r²SCAN+rVV10 predicts that the reaction O-SiH2(NHtBu)* + NH3 → O-SiH(NH2)(NHtBu)* + H2 (co-reactant's ligand exchange; following O-H* + SiH2(NHtBu)2 → O-SiH2(NHtBu)* + tBuNH2; the grafted Si is bonded to one O of the surface) on SiO2(101) (α-cristobalite, 4.9 single silanols/nm²) (cell area 1.63 nm²) has a lower bound on the magnitude of the unstable-mode frequency at the transition state of 551 cm^-1.

r²SCAN+rVV10 gives the reaction SiH3(NiPr2) → SiH3* + NiPr2* (dissociative adsorption) on bare monoclinic ZrO2(-111) (1.33 nm² cell) (remark: so low a frequency is only rough) a lower bound on the magnitude of the unstable-mode frequency at the transition state of 86 cm^-1.

r²SCAN+rVV10 predicts that the etch step Br2(g) → Br (on a further Br) + Br (on the site's neighbour Br and a further Br), with none of the surface's bonds parted (the first reaction of Br2 near the Ge-Ge back bond of (*Ge)3GeBr) on Ge(111), with one Br on each top Ge atom (1.25 nm² cell) (remark: so low a frequency is only rough) has a lower bound on the wavenumber of the unstable (imaginary) mode at the TS of 148 cm^-1.

r²SCAN+rVV10 gives the etch step (*Si)2(*SiH)Si• + BCl3(g) → (*Si)2(*SiH)SiCl + BCl2(g) (the dangling bond taking Cl from BCl3) on Si(100)(2×1) with two H atoms per dimer (one on each Si) (cell area 1.18 nm²) (remark: so low a frequency is only rough) a lower bound on the wavenumber of the unstable (imaginary) mode at the TS of 104 cm^-1.

r²SCAN+rVV10 gives the reaction GaCl2* → GaCl* + Cl* (decomposition of an adsorbed fragment; the group's Cl moves to a surface Al atom that is three or more bonds from its site, and its Ga atom bonds to a surface N atom that is two bonds from its site) at two bonded surface atoms (Al-H and N-GaCl2) on otherwise clean AlN(10-10) (cell area 1.23 nm²) (remark: the surface rearranged as it relaxed; so low a frequency is only rough) a lower bound on the magnitude of the unstable-mode frequency at the transition state of 54 cm^-1.

r²SCAN+rVV10 predicts that the reaction O-Ti(OiPr)3* + H2O → O-Ti(OH)(OiPr)2* + iPrOH (co-reactant's ligand exchange; following O-H* + Ti(OiPr)4 → O-Ti(OiPr)3* + iPrOH; the grafted Ti is bonded to two O and one OH of the surface) on amorphous Ta2O5 with an areal OH density of 4.7 groups/nm² (1.27 nm² supercell) (remark: one patch of a glass that a learned potential made) has a νi(TS), lower bound of 374 cm^-1.

r²SCAN+rVV10 gives the etch step (*GeH)(*Si)2Si(OH) + H2O(g) + H2O(g) → (*GeH)(*Si)Si(OH)2 + *SiH + H2O(g) (H2O breaking the Si-Si back bond, with a second H2O as the proton's relay) on Si0.5Ge0.5(100)-(2×1), with one H on each dimer atom (at the Si that starts bonded to O at 1.66, Si at 2.35, Si at 2.36 and Ge at 2.47 Å, whose 2.36 Å bond breaks, 1.22 nm² cell) (remark: one random arrangement of the alloy) a lower bound on the wavenumber of the unstable (imaginary) mode at the TS of 451 cm^-1.

r²SCAN+rVV10 gives the reaction O-Zr(NEtMe)3* + H2O → O-Zr(NEtMe)2(OH)* + HNEtMe (co-reactant's ligand exchange; following O-H* + Zr(NEtMe)4 → O-Zr(NEtMe)3* + HNEtMe; the grafted Zr is bonded to one O and two OH of the surface) on α-Al2O3(0001) bearing 15.3 bridging OH per nm² (hydroxylated) (cell area 1.37 nm²) (remark: the saddle covers only part of the step; so low a frequency is only rough) a lower bound on the magnitude of the unstable-mode frequency at the transition state of 68 cm^-1.

r²SCAN+rVV10 gives the etch step *Cu + *OH + HCl(g) → *Cu-Cl + H2O(g) (HCl turning OH into H2O; once the site has reacted with 1 HCl) on bare Cu2O(111) (1.24 nm² cell) (remark: other bonds change too; the saddle covers only a later part of the step; the surface is metastable, as it has a lower form; so low a frequency is only rough) a lower bound on the wavenumber of the unstable (imaginary) mode at the TS of 56 cm^-1.